DFT results

[r2SCAN] orthorhombic Al1 Na1 P2 S6 [Fdd2, #43]: density = 2.14 g/cm³, energy above competing phases = -38 meV/atom, cohesive energy = 3.69 eV/atom
[r2SCAN] tetragonal KOH·2H2O [P4mm, #99]: formation energy = -1.22 eV/atom [experimental value: KOH(H2O)2 (phase not stated): formation enthalpy = -251.2 kcal/mol (298.15 K)]